Nb3MgBi6O18 (P1) / DFT-r2SCAN / bismuth 6s occupation number per atom 1.7 / centroid of the occupied Bi 6s PDOS (E_VBM = 0) -8.03 eV / bismuth 6p occupation number per atom 1.3 / centroid of the occupied Bi 6p PDOS (E_VBM = 0) -3.50 eV / niobium 4d occupation number per atom 2.5 / centroid of the occupied Nb 4d PDOS (E_VBM = 0) -3.99 eV
Sc4CSeS2 (P2/m) / DFT-r2SCAN / sulfur 3p occupation number per atom 4.8 / mean energy of the filled sulfur 3p states measured from the Fermi level -4.89 eV